HSE06 predicts that rhombohedral ScAlGa₂O₆ (R3) has a calculated VBM–CBM gap of 5.6 eV. r2SCAN+D3(BJ) predicts that orthorhombic cadmium diphosphide (CdP₂) (Pna2₁) has a calculated VBM–CBM gap of 1.6 eV. In the lab, CdP2 (phase not stated) shows a band gap of 2.02 eV. HSE06@PBE gives Li2BaTa2O7 (I4/mmm) (on the lattice of Li2SrTa2O7) a calculated VBM–CBM gap of 4.0 eV. PBEsol gives orthorhombic Cs₂Pb₂Cl₃I₃ (Pmm2) a calculated VBM–CBM gap of 1.8 eV. HSEsol predicts that monoclinic Y₂ScIn₃N₆ (C2) (uniaxially strained by +2.4% along [001], zero transverse strain) has a calculated VBM–CBM gap of 2.1 eV. WC predicts that defect chalcopyrite HgAl₂Se₄ (I4̄) (-3% (110) biaxial strain) has a calculated VBM–CBM gap of 1.2 eV. r2SCAN gives tetragonal Sc₂PCl₃ (P4/mmm) a calculated VBM–CBM gap of 0.0 eV. rev-vdW-DF2 predicts that hexagonal VReS₄ (P6̄m2) (under 2 GPa pressure) has a calculated VBM–CBM gap of 0.0 eV. r2SCAN predicts that cubic Al₂PAs (F4̄3m) has a calculated VBM–CBM gap of 1.8 eV. PBE0@PBE gives trigonal CaMg₂Bi₂ (P3̄m1) (in the CaMg₂Sb₂ lattice) a calculated VBM–CBM gap of 1.9 eV. r2SCAN gives trigonal ScCu₂GaO₄ (P3̄m1) a calculated VBM–CBM gap of 1.4 eV. PBE0 predicts that rock salt rubidium fluoride (Fm3̄m) has a calculated VBM–CBM gap of 8.2 eV. In experiments on it, the band gap is 10.3 eV (NaCl structure).